Task: estimate the GGA-PBEsol result for LiBaBO3 in C2/m (remark: without LO-TO splitting).
Answer: highest Γ-point phonon frequency 1210 cm^-1

Task: estimate the GAM result for Al5P2AsSb2 in I-4m2 (remark: without LO-TO splitting).
Answer: highest Γ-point phonon frequency 409 cm^-1

Task: estimate the HSE06 result for RuZr2Si2 in No. 71 (+1% uniaxial strain along [001], other dimensions held) (remark: without LO-TO splitting).
Answer: highest Γ-point phonon frequency 438 cm^-1

Q: What does HSE06 give for Cd2GaBiO6 in R3 (remark: without LO-TO splitting)?
A: The highest Γ-point phonon frequency is 666 cm^-1.

Q: What does HSE06 give for A15 SnMo3 in No. 223 (-1.6% biaxial strain in the (110) plane) (remark: without LO-TO splitting)?
A: The highest Γ-point phonon frequency is 266 cm^-1.

Q: What does r²SCAN give for MgRb2GeTe4 in No. 121 (-0.8% biaxial strain in the (100) plane) (remark: without LO-TO splitting)?
A: The highest Γ-point phonon frequency is 269 cm^-1.

Task: estimate the r²SCAN result for NiMo in No. 51 (+2.25% shear strain between [001] and [100]) (remark: without LO-TO splitting).
Answer: highest Γ-point phonon frequency 258 cm^-1

Task: estimate the r2SCAN+D3(BJ) result for Bi2S2Se in No. 166 (-0.8% uniaxial strain along [1-100]) (remark: without LO-TO splitting).
Answer: highest Γ-point phonon frequency 262 cm^-1

Task: estimate the PET-OMAD-S (machine-learned potential) result for SnPb2Se3 in No. 164 (remark: without LO-TO splitting).
Answer: highest Γ-point phonon frequency 142 cm^-1

Q: What does MACE-MPA-0 (machine-learned potential) give for Mo3HfCN3 in P4mm (remark: without LO-TO splitting)?
A: The highest Γ-point phonon frequency is 585 cm^-1.

Q: What does SOGGA give for GaRuZn in No. 47 (on the lattice of MgRuGa) (remark: without LO-TO splitting)?
A: The highest Γ-point phonon frequency is 306 cm^-1.

Task: estimate the GGA-PBEsol result for Ga2ZnCa in No. 166 (remark: without LO-TO splitting).
Answer: highest Γ-point phonon frequency 211 cm^-1

Q: What does HSE06 give for Mn6N in No. 162 (-1.6% biaxial strain in the (0001) plane) (remark: without LO-TO splitting)?
A: The highest Γ-point phonon frequency is 675 cm^-1.

Q: What does HSE06 give for Sr2CAs2ClBr in No. 8 (remark: without LO-TO splitting)?
A: The highest Γ-point phonon frequency is 1116 cm^-1.

Q: What does r²SCAN give for AlIn4PSb4 in No. 160 (remark: without LO-TO splitting)?
A: The highest Γ-point phonon frequency is 317 cm^-1.

Task: estimate the GGA-PBEsol result for Pb5SrTe6 in No. 12 (remark: without LO-TO splitting).
Answer: highest Γ-point phonon frequency 125 cm^-1

Q: What does HSE06 give for CuAgSb in No. 216 (remark: without LO-TO splitting)?
A: The highest Γ-point phonon frequency is 171 cm^-1.

Task: estimate the PET-OMAD-S+D3(BJ) (machine-learned potential) result for HgCd2BeSe4 in No. 25 (remark: without LO-TO splitting).
Answer: highest Γ-point phonon frequency 494 cm^-1

Task: estimate the MACE-MPA-0 (machine-learned potential) result for SnAgCuSrSSe3 in No. 1 (remark: without LO-TO splitting).
Answer: highest Γ-point phonon frequency 307 cm^-1

Task: estimate the r²SCAN result for AlZn3Rh4 in No. 139 (remark: without LO-TO splitting).
Answer: highest Γ-point phonon frequency 313 cm^-1

Q: What does MACE-MPA-0 (machine-learned potential) give for Ge3Si5 in No. 160 (on the lattice of Sn3Si5) (remark: without LO-TO splitting)?
A: The highest Γ-point phonon frequency is 368 cm^-1.

Q: What does rVV10 give for SbS2 in No. 12 (+1% biaxial strain in the (001) plane) (remark: without LO-TO splitting)?
A: The highest Γ-point phonon frequency is 440 cm^-1.

Task: estimate the SevenNet-0 (machine-learned potential) result for Sn2CdAs2 in No. 166 (+3% shear strain between [11-20] and [1-100]) (remark: without LO-TO splitting).
Answer: highest Γ-point phonon frequency 157 cm^-1

Q: What does rVV10 give for GaInTe2 in No. 156 (+2.4% biaxial strain in the (0001) plane) (remark: without LO-TO splitting)?
A: The highest Γ-point phonon frequency is 220 cm^-1.